Computed values

Crystal, Space group, Method, Electronic permittivity
sodium silver phosphide Na2AgP, Cmcm, r2SCAN, 8.87